alpha-quartz SiO2 in P3221, interstitial Au, in its lowest form at each charge by HSE06 (remark: a doubtful state; it may have changed its form; not checked against measurements) -> thermodynamic transition level ε(+1/-1) relative to the valence band maximum under +2% biaxial strain in the (001) plane 4.444 eV